Computed values

| formula | space group | theory | plasma energy ħω_p [eV] | v_F,rms [×10⁵ m/s] | interconnect figure of merit ρλ [×10⁻¹⁶ Ω m²] | plasma frequency along the direction where it is lowest [eV] | highest plasma frequency ω_p in any direction [eV] | ρ_0λ along the best axis [×10⁻¹⁶ Ω m²] |
|---|---|---|---|---|---|---|---|---|
| Cu12Zn5Ga2 | C2/m | r2SCAN meta-GGA | 6.77 | 9.42 | 10.5 | 6.27 | 7.23 | 9.60 |
| HfMoC2 | R3m | r2SCAN meta-GGA | 0.92 | 3.87 | 312 | 0.30 | 1.11 | 228 |
| Ca₂Pd₃Ag | P6₃/mmc, No. 194 | r2SCAN meta-GGA | 3.58 | 4.92 | 20.3 | 3.54 | 3.66 | 18.3 |
| CaPt₃As | I4mm, No. 107 | r2SCAN meta-GGA | 3.74 | 4.18 | 15.3 | 3.49 | 4.19 | 12.4 |
| Ho4Co3Ga16 | P4/mmm | r2SCAN meta-GGA | 2.74 | 5.67 | 39.3 | 1.55 | 3.18 | 30.2 |
| LaPdSb | P6₃/mmc, No. 194 | r2SCAN+rVV10 | 1.10 | 2.50 | 157 | 0.61 | 1.28 | 120 |
| Ti2MoRh | P4/mmm | r2SCAN meta-GGA | 4.62 | 3.87 | 10.1 | 4.08 | 4.86 | 8.84 |
| Au₆AlGe | I4/mmm, No. 139 | r2SCAN meta-GGA | 6.35 | 9.68 | 12.4 | 5.67 | 6.67 | 11.6 |